Calculations on trigonal TiNbN2 (P321) with DFT (PBEsol) yield a formation energy of -1.5 eV atom⁻¹.
Calculations on Ag2InAlO4 (P-6m2) with MACE-MPA-0+D3(BJ) (machine-learned potential) yield a formation energy of -1.6 eV atom⁻¹.